Computed values

r2SCAN+rVV10 gives the etch step (*O)2SiF2 + HF(g) → (*O)SiF3 + *OH (HF breaking the Si-O back bond, with a neighbouring group of the surface as the proton's relay; once the site has reacted with 1 HF) on amorphous SiO<sub>2</sub> surface with an OH density of 4.1 nm⁻² (site with one Si atom initially bonded to two F (1.57, 1.58 Å) and two O (1.59, 1.61 Å), 1.45 nm² surface cell) (remark: one patch of a glass that a learned potential made; one site of one small amorphous model; the surface is metastable, as it has a lower form) a r(Si-F) at the TS, bond formed of 1.57 Å, a O-H distance at the transition state (a bond that the reaction forms, shorter of two) of 0.97 Å, a O-H distance at the transition state (a bond that the reaction forms, longer of two) of 1.43 Å, a F-H separation at the saddle point (bond broken in the reaction) of 3.34 Å, an O-H separation at the saddle point (bond broken in the reaction) of 1.14 Å and a Si-O separation at the saddle point (bond broken in the reaction) of 2.75 Å. optB88-vdW//rev-vdW-DF2 gives CH<sub>3</sub>CH on the (321) surface of molybdenum (remark: the same calculation in rev-vdW-DF2 missed its lab check) an energy of formation from CH<sub>4</sub>(g) and H<sub>2</sub>(g) of 0.98 eV. r2SCAN+rVV10 predicts that layered hexagonal (held flat) GaN with Lu on 16.7% of the cation sites (clamped to the wurtzite phase's (0001) plane at +3% biaxial strain, one quasi-random Ga40Lu8N48 cell) has an effective CN of Ga of 3.4, an average length of bonds to Ga of 1.930 Å, an effective CN of Lu of 4.5, an average length of bonds to Lu of 2.176 Å, an effective CN of N of 3.3 and an average length of bonds to N of 1.955 Å. PBEsol + Landauer transport predicts that B impurity at the hcp Ru (10-11)[1-210] symmetric tilt GB (interstitial, 1.52 solute atoms/nm²) (remark: the same calculation in r2SCAN missed its lab check on pure metals' clean boundaries; may not be converged) has an excess specific resistance relative to the clean boundary of 0.103 fΩ m², an area-specific resistance of 0.386 fΩ m², a ⟨R⟩, average electron reflection probability of 38.4 % and a Landauer conductance per unit area of 0.9950 ×10¹⁵ S/m². rev-vdW-DF2//r2SCAN+rVV10 predicts that SF6 adsorbed on bare MgO(100) (coverage 0.71 per nm², intact) (remark: not checked against measurements) has an E<sub>slab</sub>+ads − E<sub>slab</sub> − E<sub>ads</sub>,free of -0.17 eV. DFT-r2SCAN predicts that an In atom (bonded to 5 O; 2.98 Å from the defect) at interstitial H (charge -1; as a hydroxyl; nearest metals In at 2.6 Å, In at 2.6 Å, In at 2.8 Å, In at 2.9 Å and In at 3.0 Å) in amorphous InGaZnO_x (In/Ga/Zn molar ratio 10/1/1) (remark: not checked against measurements; a learned potential made the glass; it may ionize in a larger cell; metals trap two of the electrons, and in HSE06 such forms are almost never as stable as charge +1; includes a lasting rearrangement of the glass; without the cell's charged background, about 0.2 eV higher per unit of positive charge; with the core hole its sign may differ) has an In 1s binding energy shift in the initial-state approximation, relative to the In mean in the pristine film of 0.17 eV and an In 1s binding energy shift without final-state effects, relative to the same atom in the absence of the defect of 0.14 eV. r2SCAN+rVV10//rev-vdW-DF2 predicts that the surface step Nb(CH<sub>3</sub>O)<sub>5</sub>* + H* ⟶ Nb(CH<sub>3</sub>O)<sub>4</sub>* + CH<sub>3</sub>OH* on NbSi<sub>2</sub>(10-12) terminated by Si (remark: the same calculation in rev-vdW-DF2 missed its lab check; the barrier may be far too high, as the path may not begin at the reactant's lowest pose) has a ΔE‡ from the separately adsorbed reactants of 1.55 eV. DFT-r2SCAN gives a suspended (100)-oriented film, 1.37 nm in thickness, of ZrN (space group No. 225) (6 atomic layers thick, [011] transport at 300 K, states projected onto atom-centered spheres) a layer-resolved ballistic conductance fraction (layer 1 from the top, mixed Zr–N plane) of 14.6 %, a layer-resolved ballistic conductance fraction (layer 2 from the top, mixed Zr–N plane) of 19.7 % and a layer-resolved ballistic conductance fraction (layer 3 from the top, mixed Zr–N plane) of 15.8 %. PBEsol (partly with r2SCAN force constants) + T-matrix and Boltzmann transport gives a substitutional O impurity (O<sub>Si</sub>) in diamond cubic Si (q = 0, O displaced into an interstitial–vacancy-like geometry, n<sub>def</sub> = 1 × 10²⁰ cm⁻³) (remark: the same calculation in r2SCAN missed its lab check; from a small supercell, whose images affect the defect strongly) a κ<sub>L</sub> (300 K, defect mass perturbation only) of 124 W/m-K and a phonon thermal conductivity at 300 K with defect-induced force-constant changes but no mass difference of 40.2 W/m-K. DFT (LDA) predicts that t-Hf<sub>0.25</sub>Zr<sub>0.75</sub>O<sub>2</sub> (space group P42/nmc) with uncompensated vacancies on 3.12% of the O sublattice (zero pressure, one Zr<sub>24</sub>Hf<sub>8</sub>O<sub>62</sub> SQS) (remark: not checked against measurements) has a ⟨ε<sub>∞</sub>⟩ of 6.11. HSE06 ΔSCF on r2SCAN geometries gives an O atom (neighbours Ga at 1.81 Å (which has 4 O), Zn at 1.88 Å (4 O), In at 2.10 Å (5 O); 3.72 Å from the defect) at an O vacancy holding one H (charge -1; as H on metal; the missing O was bonded to 2 In and 1 Zn; nearest metals Zn at 1.4 Å, Ga at 1.5 Å, In at 2.4 Å, Zn at 2.9 Å and Zn at 3.5 Å) in amorphous InGaZnO<sub>4</sub> quenched at 3 K/ps (remark: not checked against measurements; a learned potential made the glass; metals trap two of the electrons, and in HSE06 such forms are almost never as stable as charge +1; without the cell's charged background, about 0.2 eV higher per unit of positive charge) an O 1s chemical shift in binding energy, referenced to the average of all O sites in the defect-free film of -0.59 eV. DFT-HSE06 predicts that B hopping between interstitial positions in ordered Hf<sub>0.5</sub>Zr<sub>0.5</sub>O<sub>2</sub> (space group No. 7) (an ordered alloy, path: the lowest for long-range travel along one line, charge -1) (remark: a rival form or path lies close; not checked against measurements) has a minimum eigenvalue of ΔP<sub>ij</sub> = P<sub>ij</sub>(saddle) − ⟨P<sub>ij</sub>(ground state)⟩, averaged over orientations, P being the elastic dipole tensor (positive for expansion) of -2.8 eV, an intermediate principal component of the activation elastic dipole, saddle point minus orientation-averaged ground state (positive if it expands the crystal) of 0.0 eV and a highest principal value of the activation elastic dipole tensor (saddle point minus orientation-averaged ground state, positive for expansion) of 14.6 eV. r2SCAN+rVV10 predicts that the reaction Si-C + NH3 → Si-NH2 + H-C of one molecule with one Si-C bond in hydrogenated amorphous silicon-carbon alloy (a-SiC:H) with 42 at.% H (model composition Si<sub>40</sub>C<sub>44</sub>H<sub>60</sub>) (at one 1.9 Å bond picked as typical, with the attacked Si bonded to 4 C, and the leaving C to 2 H and 2 Si at angles of 106°, 108° and 109° to the bond, at the transition state) (remark: the glass is a bond-switching model) has an imaginary frequency ω<sub>i</sub> of the unstable mode in an otherwise rigid glass of 478 cm^-1, a distance between the attacked Si and the leaving C of 2.87 Å, a d(Si–N) between the attacked atom and the N from the molecule of 1.89 Å, a N(molecule)–H(transferred) distance of 1.07 Å and a distance of the transferred hydrogen atom from the leaving carbon atom of 1.69 Å. r2SCAN + T-matrix and Boltzmann transport gives vanadium on the Ge site in zinc-blende Ge<sub>0.5</sub>Si<sub>0.5</sub> (ordered model, q = -1, spin moment 2 μ<sub>B</sub>, without phonon-carrier scattering, n<sub>def</sub> = 1×10²⁰ cm⁻³) (remark: this method missed its lab check on dopants that give free carriers; leaves out scattering by the defect's spin or reorientation; the real, disordered material conducts heat much less well) a decrease in the lattice contribution to the thermal conductivity at 300 K of 57 % and an excess thermal resistivity at 300 K of 11 m K/kW. r2SCAN+rVV10 on rescaled r2SCAN geometries predicts that one H atom captured by the Al monovacancy in AlTa<sub>2</sub>C (space group No. 194) (nearest neighbors of H: 3 Ta) (remark: not checked against measurements) has a binding energy of interstitial hydrogen to the vacancy excluding ZPE (positive for attraction) of 1.23 eV and a H–vacancy binding energy (relative to interstitial H, positive for attraction, with r2SCAN ZPE correction) of 1.18 eV. scalar-relativistic r2SCAN predicts that an isolated pair of neutral Be and Ar atoms (lowest electronic state found, spin-unrestricted) has a ⟨S^2⟩ at 0.07 Å separation of 6.00, a ⟨S^2⟩ at 0.1 Å separation of 6.00, a ⟨S^2⟩ at 0.125 Å separation of 2.03, a ⟨S^2⟩ at 0.15 Å separation of 2.01, a ⟨S^2⟩ at 0.2 Å separation of 2.00 and a ⟨S^2⟩ at 0.25 Å separation of 2.00. RPBE//rev-vdW-DF2 predicts that *HCO → *CH + *O on Al<sub>3</sub>Ti(110) (Al-terminated) has an energy barrier for the surface reaction from the adsorbed initial state of 0.15 eV. HSE06-D3(BJ)//r2SCAN+rVV10 gives the reaction Hf(NMe2)4 → Hf(NMe2)3* + NMe2* (Hf(NMe2)4 = tetrakis(dimethylamido)hafnium) at a full inhibitor layer of ethanol (bound by EtOH + OH* → C2H5O* + H2O; 5.6 per nm²), less one molecule per cell, on model native oxide of Cu: Cu<sub>2</sub>O(100), bridging OH coverage 5.6 per nm² (1.43 nm² supercell) (remark: not checked against measurements; an unconfirmed saddle) a ΔE‡ relative to the separated reactants of 1.57 eV and an E<sub>a</sub> from the adsorbed state of 2.30 eV. RPBE on r2SCAN+rVV10 geometries predicts that a shorted capacitor of polar (Pca21) Hf0.5Zr0.5O2 (001) between Cu(001) electrodes (8 cation planes thick, ordered alloy, fcc Cu strained to fit the film, abrupt single-domain model, polarization counted from cubic fluorite) (remark: not checked against measurements) has an out-of-plane electric field in the film (negative when opposite to the polarization) of 0.3 MV/cm. ωB97M-V//ωB97X-D3(BJ) predicts that SnO⁻ formation by electron attachment to gas-phase SnOCl with loss of a neutral chlorine atom (remark: not checked against measurements) has a thermochemical reaction threshold ΔE(0 K) of 1.36 eV. DFT-r2SCAN predicts that an In atom (neighbours O at 2.07, 2.07 and 2.12 Å; nearest metal Zn at 2.99 Å; 3.38 Å from the defect) with the most spin in its sphere at an O vacancy holding one H (charge 0; as H on metal; the missing O was bonded to 3 In and 1 Zn; nearest metals Zn at 1.9 Å, In at 2.2 Å, In at 2.8 Å, In at 3.4 Å and Zn at 3.8 Å) in amorphous InGaZnO_x (In/Ga/Zn molar ratio 1/1/2) (remark: a learned potential made the glass; this form is never the stable one in HSE06) has a l = 0 component of the spin population in the atom's PAW augmentation sphere of 0.120 electrons, a p-projected spin density integrated over the atomic PAW sphere of 0.088 electrons and a d-orbital spin population in the atom's PAW sphere of 0.004 electrons. PW6B95-D3(BJ)//ωB97X-D3(BJ) gives gaseous Co(NHSi(NH2)3)Cp (remark: a ground state's spin is unsure) an energy of the doublet relative to the quartet of 2.4 kJ/mol. HSE06-D3//r2SCAN+rVV10 gives GaEt3 adsorbed on AlN(0001), with NH2 on three in four of the top Al atoms and NH3 on the rest (coverage 1.00 per nm², intact) (remark: not checked against measurements; the slab has an unscreened polarization field) an E<sub>slab</sub>+ads − E<sub>slab</sub> − E<sub>ads</sub>,free of -0.94 eV. transition-state theory on ωB97M-V predicts that the gas-phase reaction BH2(nPr) → BH3 + propene (remark: not checked against measurements; the saddle lies below the separated products) has a log10(k∞/s⁻¹) at 200 °C of 2.9, a log10(k∞/s⁻¹) at 300 °C of 5.2 and a log10(k∞/s⁻¹) at 400 °C of 6.3. PBE0-D4//rev-vdW-DF2 predicts that Lu(C<sub>5</sub>H<sub>5</sub>)<sub>3</sub> (solid) (molecular crystal, space group P212121, 4 formula units per primitive cell, hypothetical packing copied from the Yb analogue) (remark: the same calculation in rev-vdW-DF2 missed its lab check on differences between like compounds; melting and decomposition are ignored; this method overstates metal-organics' vapor pressures, on average over tenfold) has a common logarithm of the equilibrium vapor pressure in Pa at 25 °C of -1.3, a common logarithm of the equilibrium vapor pressure in Pa at 125 °C of 3.0, a common logarithm of the equilibrium vapor pressure in Pa at 175 °C of 4.3, a common logarithm of the equilibrium vapor pressure in Pa at 225 °C of 5.4 and a sublimation point at 1 Torr of 373 K. DFT-HSE06 gives an O vacancy defect (v<sub>O</sub>) in m-HfO<sub>2</sub> (O site, CN = 3 (Hf), d<sub>avg</sub> = 2.08 Å, M = 0 μB (q = +2), 1 μB (q = +1)) (remark: such energies were too low in their lab check) a vertical luminescence energy for conduction-band electron capture, initial defect charge +2 of 0.81 eV and a vertical photoionisation energy for electron release from charge state +1 of 3.34 eV. DFT-PBEsol gives fluorite-type Al<sub>2</sub>Pt (remark: not checked against measurements) an electron-phonon coupling strength λ of 0.401, a transport EPC constant λ<sub>tr</sub> of 0.385 and an ω<sub>log</sub> of 15.7 meV. DFT (LDA) predicts that wurtzite AlN with Sc on 8.33% of the cation sites ((0001) film at 0% biaxial strain, one quasi-random Al44Sc4N48 cell, uniform polarization reversal through the layered hexagonal structure) has a ½ΔP on switching, c-axis component of 130.1 μC cm⁻². DFT-r2SCAN gives an In atom (bonded to 5 O; 3.30 Å from the defect) at interstitial H (charge +1; as a hydroxyl; nearest metals Ga at 2.5 Å, In at 2.7 Å, In at 3.0 Å, In at 3.3 Å and Zn at 3.5 Å) in amorphous InGaZnO_x (In/Ga/Zn molar ratio 2/1/1) (remark: not checked against measurements; a learned potential made the glass; without the cell's charged background, about 0.2 eV higher per unit of positive charge; with the core hole its sign may differ) an In 1s binding energy shift in the initial-state approximation, relative to the In mean in the pristine film of 0.17 eV and an In 1s binding energy shift without final-state effects, relative to the same atom in the absence of the defect of 0.01 eV. LDA on r2SCAN geometries predicts that slip by 1/3[1-100] on (0001) in Ge (space group P63/mmc) (in the glide set) (remark: not checked against measurements) has a γ<sub>us</sub> (normal relaxation only) of 1529 mJ/m² and a GSFE at full slip (normal relaxation only) of -45.3 mJ/m². LAK on r2SCAN geometries predicts that an O atom (bonded to 1 In, 1 Ga and 1 Zn; 3.26 Å from the defect) at an O vacancy (charge 0; the missing O was bonded to 1 In and 2 Ga; nearest metals Ga at 1.5 Å, Ga at 1.6 Å, In at 2.7 Å, Zn at 3.3 Å and In at 3.5 Å) in amorphous InGaZnO_x (In/Ga/Zn molar ratio 1/3/2) (remark: such values missed their lab check; a learned potential made the glass) has a ¹⁷O quadrupolar coupling constant C_Q of 4.54 MHz. optB88-vdW//rev-vdW-DF2 gives VP<sub>2</sub> (space group No. 12) (remark: not checked against measurements) a harmonic Gibbs free energy of formation at 200 °C from solid V and black phosphorus of -0.564 eV per atom, a harmonic Gibbs free energy of formation at 300 °C from solid V and black phosphorus of -0.557 eV per atom and a harmonic Gibbs free energy of formation at 400 °C from solid V and black phosphorus of -0.549 eV per atom.